surface reaction Si(CH3)2(OC(CH3)(CHC(CH3)(O)))(ads) → Si(CH3)(OC(CH3)(CHC(CH3)(O)))(ads) + CH3(ads) on Ru(0001) by harmonic transition-state theory on optB88-vdW//rev-vdW-DF2 (remark: the same calculation in rev-vdW-DF2 missed its lab check on barriers) -> log₁₀ of the forward rate constant k_f (s⁻¹) at 200 °C 9.9, log₁₀ of the forward rate constant k_f (s⁻¹) at 300 °C 10.4, log₁₀ of the forward rate constant k_f (s⁻¹) at 400 °C 10.8, log10 of the reverse rate coefficient in s⁻¹ per surface site at 300 °C, for unit coverages of the reacting species 6.6